First-principles data

Calculations on the (010) surface of LiMnF4 (space group P21/c) (9.3 Å film) with HSEsol yield a calculated band gap of 4.0 eV.
With DFT (r2SCAN), we obtain for Zr3Ti3Ge2Si(10-10) (space group P-62m) (slab thickness = 6.1 Å) a calculated band gap of 0.0 eV.
With DFT (r2SCAN), we obtain for SmAgPb (space group P6_3mc) a calculated band gap of 0.0 eV.
Calculations on Na3BrI2(010) (space group Immm) (slab thickness = 9.4 Å) with hybrid DFT (HSE06) yield a calculated band gap of 4.6 eV.